Simulation summary

crystal; space group; case; method; result
rhombohedral RaSnF₆; R3̄, No. 148; -; r2SCAN meta-GGA; magnetization M 0.00 μB per atom
InO(NO3); R-3; -; r2SCAN+rVV10; magnetization M 0.00 μB per atom
trigonal Ag₂InIrO₄; P3̄1m, No. 162; temperature: 300, grain: 50, mass of: In, mass: 27.0; Boltzmann equation in r2SCAN, with In's mass set to 27; mean phonon thermal conductivity κ_ph for 50 nm grains at 300 K from the Boltzmann transport equation with r2SCAN force constants and an altered mass for one atomic species 6.39 W m-1 K-1
Th3P4-type Ti3N4; I-43d; (321) surface; r2SCAN meta-GGA; E_surf 1.56 J/m²
CdZnSb4; P212121; -; r2SCAN+rVV10; formation energy from the elements -0.03 eV atom⁻¹
rhombohedral Li₂Hf(CN₂)₃; R3̄c, No. 167; -; r2SCANh; "high-frequency dielectric constant 4.01; lowest zone-center optical phonon frequency 23 cm^-1; wavenumber of the highest vibrational mode at the Brillouin zone center with TO–LO splitting 2318 cm^-1"
CeHf7O16; P1; -; HSE06, of the electrons alone, at long wavelengths; "birefringence δ 0.047; optical index n 2.139"
Ga2GeSe; I-42d; -; HSE06 hybrid DFT; calculated electronic band gap 1.28 eV